First-principles data

compound  space group  case  theory  remark  smallest-magnitude principal value of the ²⁹Si hyperfine tensor [MHz]  median-magnitude eigenvalue of A(²⁹Si) [MHz]  ²⁹Si principal hyperfine coupling constant of largest magnitude [MHz]
4H-SiC  P63mc  vanadium (V, which isn't a vacancy) on Si's site next to a vacancy of C, 4H polytype, charge +2, spin 1/2, on the hexagonal site of C and the quasi-cubic site of Si, about Cs symmetry, nucleus: Si with 3 C at 1.84 to 1.86 Å, 2.94 Å from the atom with the most spin  HSE  the isotropic part lacks core polarization  13.4  14.1  18.5